Computed values

1. BN (F-43m), Be on B's site next to Be on B's site, charge -1, spin 1/2, about C2v symmetry, nucleus: B with 4 N at 1.53 to 1.57 Å, 2.95 Å from the atom with the most spin, mean of 4 alike: HSE06 nuclear quadrupole coupling constant of ¹¹B -0.44 MHz, EFG asymmetry (V$_{xx}$ − V$_{yy}$)/V$_{zz}$ 0.13, N↑ − N↓ in the atom's Voronoi cell -0.004 electrons, s contribution to the site's PAW-sphere spin magnetisation -0.001 electrons, atomic p spin population ρ$_{p}$ (PAW sphere) -0.003 electrons